crystal & space group & method & result \\
\hline
cubic perovskite Rh3ScB & - & r²SCAN & r2SCAN square-wire resistivity ρ (w = 8 nm, T = 300 K, any SOC correction included) 45.4 micro-ohm cm; r2SCAN Drude scattering time τ of electrons at 300 K, including any SOC correction 12.7 fs; Ziman resistivity ρe-ph at T = 77 K (r²SCAN plus SOC correction, if any) 4.53 micro-ohm cm; unscreened plasma frequency (r2SCAN, spin-orbit corrected where applicable) 3.72 eV; temperature coefficient of the phonon-limited resistivity at 300 K (r2SCAN, with any spin-orbit correction) 0.365 % per K; ρ_max/ρ_min over directions (r2SCAN, SOC-corrected where applicable) 1.00 \\
eta2-CuAl & C2/m & r²SCAN & r2SCAN square-wire resistivity ρ (w = 8 nm, T = 300 K, any SOC correction included) 17.2 micro-ohm cm; r2SCAN Drude scattering time τ of electrons at 300 K, including any SOC correction 22.1 fs; Ziman resistivity ρe-ph at T = 77 K (r²SCAN plus SOC correction, if any) 0.56 micro-ohm cm; unscreened plasma frequency (r2SCAN, spin-orbit corrected where applicable) 6.81 eV; phonon-limited TCR at 300 K 0.386 % per K; ρ_max/ρ_min over directions (r2SCAN, SOC-corrected where applicable) 1.54 \\
Ti6O & #162 & r²SCAN & r2SCAN square-wire resistivity ρ (w = 8 nm, T = 300 K, any SOC correction included) 49.5 micro-ohm cm; r2SCAN Drude scattering time τ of electrons at 300 K, including any SOC correction 10.7 fs; Ziman resistivity ρe-ph at T = 77 K (r²SCAN plus SOC correction, if any) 8.12 micro-ohm cm; unscreened plasma frequency (r2SCAN, spin-orbit corrected where applicable) 2.62 eV; temperature coefficient of the phonon-limited resistivity at 300 K (r2SCAN, with any spin-orbit correction) 0.380 % per K; resistivity anisotropy ρ_max/ρ_min 2.23 \\
AlB2 & #191 & r²SCAN & r2SCAN square-wire resistivity ρ (w = 8 nm, T = 300 K, any SOC correction included) 12.4 micro-ohm cm; Drude relaxation time at 300 K 14.6 fs; Ziman resistivity ρe-ph at T = 77 K (r²SCAN plus SOC correction, if any) 0.11 micro-ohm cm; Drude plasma frequency calculated with r2SCAN 9.19 eV; temperature coefficient of the phonon-limited resistivity at 300 K (r2SCAN, with any spin-orbit correction) 0.551 % per K; ρ_max/ρ_min over directions (r2SCAN, SOC-corrected where applicable) 1.19 \\